Within TM, wolframite-type magnesium molybdate [P2/c, no. 13] (remark: doubtful) is found to have a hole mass (harmonic mean over directions) of 2.834 m_e.

Within DFT (r2SCAN), ordered Cd0.2Zn0.8Se0.8Te0.2 [Imm2, no. 44] is found to have a hole mass (harmonic mean over directions) of 0.562 m_e.

Within DFT (r2SCAN), ordered In0.5Ga0.5S [C2/c, no. 15] is found to have a hole mass (harmonic mean over directions) of 0.624 m_e, a shear modulus (Hill average) of 10.54 GPa, a Young's modulus (Hill average) of 27.29 GPa, a highest zone-centre vibration of the computed cell of 385.6 cm⁻¹, a Poisson's ratio (Hill average) of 0.295 and a longitudinal speed of sound in a polycrystal of 2.949 km/s.

Mo2WS3Te3 [Cm, no. 8] was studied in r2SCAN+D3(BJ), where its hole mass (harmonic mean over directions) equals 0.912 m_e.

Sc2YN3 [Pmmn, no. 59] was studied in DFT (r2SCAN), where its hole mass (harmonic mean over directions) equals 0.362 m_e.

A 2D sheet of ordered PbS0.5Te0.125Se0.375 was studied in DFT (r2SCAN), where its hole mass (harmonic mean over directions) equals 0.311 m_e and its energy of mixing from Pb2SSe and Pb2STe as such sheets equals 1.041 meV/atom.

ordered Cs0.5K0.5TiO6I [C2, no. 5] was studied in DFT (PBEsol) (remark: doubtful), where its hole mass (harmonic mean over directions) equals 3.612 m_e.

YBiO4 [P2/c] was studied in mTASK (remark: doubtful), where its hole mass (harmonic mean over directions) equals 2.713 m_e.